Formula; Symmetry; Theory; Result
cubic TaTiW2; #216; r2SCAN; "avg. Bader charge (Ti) 1.15 e; avg. Bader charge (Ta) 0.37 e; avg. Bader charge (W) -0.76 e"
orthorhombic Br2FSeSr2; #72; r²SCAN+rVV10; "avg. Bader charge (Sr) 1.60 e; avg. Bader charge (Se) -0.75 e; avg. Bader charge (Br) -0.79 e; avg. Bader charge (F) -0.87 e"
α-ThSi2-type LaGe2; I41/amd; r2SCAN; "avg. Bader charge (La) 1.49 e; avg. Bader charge (Ge) -0.74 e"
orthorhombic BaCa2O5Ru; #71; r2SCAN; "avg. Bader charge (Ba) 1.55 e; avg. Bader charge (Ca) 1.56 e; avg. Bader charge (Ru) 1.79 e; avg. Bader charge (O) -1.29 e"
monoclinic Al2BiPd8; #8; r2SCAN; "avg. Bader charge (Pd) -0.54 e; avg. Bader charge (Al) 1.83 e; avg. Bader charge (Bi) 0.63 e"
tetragonal AlGe4Ru5; #123; r2SCAN; "avg. Bader charge (Ru) -0.72 e; avg. Bader charge (Al) 2.05 e; avg. Bader charge (Ge) 0.39 e"
monoclinic Hg2Mo2O9Te; #14; r2SCAN; "avg. Bader charge (Hg) 0.70 e; avg. Bader charge (Mo) 2.78 e; avg. Bader charge (Te) 2.44 e; avg. Bader charge (O) -1.04 e"
Sr4Ag3Au; Pmm2; r2SCAN; "avg. Bader charge (Sr) 1.30 e; avg. Bader charge (Ag) -1.23 e; avg. Bader charge (Au) -1.52 e"